At the r2SCAN level, TiCrRu4Ir2 (space group Cmmm) shows an average distance d_avg from Ru to the 12 nearest atoms of 2.685 Å.